Calculated properties

- baddeleyite-type hafnium oxide, complex of interstitial O and Ti replacing Hf, charge -1, spin 1/2, about C1 symmetry, nucleus: Hf with 8 O at 2.05 to 2.33 Å, 2.12 Å from the atom with the most spin: HSE06 (remark: this charge is never the stable one; the isotropic part lacks core polarization) ¹⁷⁷Hf A-tensor eigenvalue of smallest magnitude -25.5 MHz, ¹⁷⁷Hf principal hyperfine coupling constant (middle by magnitude) -26.0 MHz, hafnium-177 hyperfine interaction tensor eigenvalue farthest from zero -27.6 MHz